Calculated properties

B-Ta2O5 (space group C2/c), Ge on Ta's site by r2SCAN with HSE06 band edges => PL FWHM (300 K, electron capture, initial charge 0) 0.56 eV
rock-salt SrO (space group Fm3̄m), O self-interstitial (Oᵢ) by r2SCAN with HSE06 band edges => photoluminescence linewidth at room temperature for recombination of a valence-band hole with the defect in charge state -2 0.67 eV